DFT results

Task: estimate the r2SCAN result for the Sc_Hf-C_O associate in baddeleyite-type HfO₂ (charge +3, at a 3-fold site of O, C1 symmetry).
Answer: average distance between the defect C atom and 2 neighboring O atoms 1.335 Å and total spin moment m_spin 0 μ_B

Task: estimate the RPBE ΔSCF on r2SCAN+rVV10 geometries result for an O atom (in O2; bonded to O, and to Ti of the surface; one of 2 alike) of reacted O3 (split into O (on Ti) and O2 (on Ti)) on TiN(111), with a full layer of O in the places of the next N, and H on one O in three (coverage 1.08 per nm²) (remark: not checked against measurements; an idealized termination; other products may be lower).
Answer: O 1s BE shift vs. O bound to O in O₃(g), with the adsorbate-free surface's work function added -6.83 eV

Task: estimate the rev-vdW-DF2 result for Cu(cyclo[CCHCHCHCH])(P(CH3)3) adsorbed on Al-terminated θ-CuAl2(001) (remark: some starts fell apart, so it may be short-lived).
Answer: shortest bond from adsorbate Cu to surface Cu 2.47 Å, shortest Cu-Al distance (adsorbate Cu, surface Al) 2.49 Å, shortest C-Al distance (adsorbate C, surface Al) 2.11 Å, adsorbate Cu–P bond length 2.23 Å, adsorbate C–P bond length 1.83 Å and adsorbate Cu–C bond length 2.10 Å

Q: What does HSE06 (partly with r2SCAN force constants) + T-matrix and Boltzmann transport give for B_In in GaInZnO₄ (space group R3m, #160) (ordered model, neutral, B relaxed off the site, like an interstitial beside a vacancy, averaged over directions) (remark: the same calculation in r2SCAN missed its lab check; the real, disordered material conducts heat much less well)?
A: The defect density required to reduce the lattice thermal conductivity by 10% at room temperature is 1.5e+19 cm⁻³ and the defect density required to reduce the lattice thermal conductivity by 50% at room temperature is 2.5e+20 cm⁻³.